At the r2SCAN and r2SCAN+rVV10 level, BaSb2Sr2 (P-3m1, No. 164) shows a maximum polar-mode LO frequency ω_LO of 162 1/cm.

According to r2SCAN, CrCuMnS4 (Imma, No. 74) has a vibrational free energy at 50 K of 45 meV/atom, a vibrational free energy at 100 K of 43 meV/atom, a vibrational free energy at 200 K of 31 meV/atom, a vibrational free energy at 298 K of 9 meV/atom, a vibrational free energy at 600 K of -97 meV/atom and a vibrational free energy at 1000 K of -296 meV/atom.

At the HSE06 with spin–orbit coupling level, electrons in the conduction band of AsMg2O7P (Cm, No. 8) shows a thermopower S with 1e+18 carriers/cm³ at 600 K of -491 μV K⁻¹, a thermopower S with 1e+19 carriers/cm³ at 600 K of -296 μV K⁻¹ and a thermopower S with 1e+20 carriers/cm³ at 600 K of -123 μV K⁻¹.

According to r2SCAN, AlAuPr (Pnma, No. 62) has a ħω_p of 3.2 eV, a Fermi-surface rms of the electron group velocity of 0.33 ×10⁶ m/s, a sum of the spin-up and spin-down DOS at the Fermi energy of 0.78 per eV per atom, a λ of 0.70, an electron–phonon transport coupling constant λ_tr of 0.74 and a phonon energy at which the cumulative transport electron-phonon coupling reaches half its total of 9.8 meV.